Calculated properties

MoSi2 (I4/mmm), 0.2 at.% excess Si by RPBE + transition-state theory with r²SCAN vibrations (remark: the same calculation in r2SCAN missed its lab check on diffusion in compounds; a lower path may exist; may not be converged with the cell's size) -> Ea of the formula-unit net-transport diffusivity (not tracer) at 300 °C, ∥ c 6.11 eV, lg(D∥c/(cm²/s)) for net, non-tracer transport of complete formula units, T = 100 °C -84.3, lg(D∥c/(cm²/s)) for net, non-tracer transport of complete formula units, T = 300 °C -55.4, lg(D∥c/(cm²/s)) for net, non-tracer transport of complete formula units, T = 400 °C -47.5